Computed values

We ran r2SCAN on an IrCuAl4(11-20) slab in R-3m, No. 166 (4.1 Å film) and found that its near-Fermi-level density of states (DOS, window half-width ≈ 0.2 eV) is 0.634 states/eV per atom.
We ran MS2 on PdNiGe2 in Pmn21, No. 31 and found that its near-Fermi-level density of states (DOS, window half-width ≈ 0.2 eV) is 0.316 states/eV per atom.
We ran PBE on a slab model of the (010) surface of titanium disilicide (about 8 Å thick) and found that its near-Fermi-level density of states (DOS, window half-width ≈ 0.2 eV) is 0.527 states/eV per atom.
When a 2D slab of germanium diselenide in P-3m1, No. 164 (4 layers) is calculated with SCAN, the near-Fermi-level density of states (DOS, window half-width ≈ 0.2 eV) is 0.201 states/eV per atom.
When L12 PdPt3 is calculated with LDA (VWN), the near-Fermi-level density of states (DOS, window half-width ≈ 0.2 eV) is 1.835 states/eV per atom and the average electron speed at the Fermi level is 3.091 10⁵ m/s.
When a (10-10) film of Ta2C (about 8 Å thick, with Nb for the outermost Ta) is calculated with PBE, the near-Fermi-level density of states (DOS, window half-width ≈ 0.2 eV) is 0.716 states/eV per atom.
When a CoNiSi4(101) slab in P4/mmm, No. 123 (9.3 Å film) is calculated with PBE, the near-Fermi-level density of states (DOS, window half-width ≈ 0.2 eV) is 0.232 states/eV per atom.
When the (001) surface of IrO2 in Pa-3 (12.2 Å film) is calculated with revPBE, the near-Fermi-level density of states (DOS, window half-width ≈ 0.2 eV) is 0.763 states/eV per atom.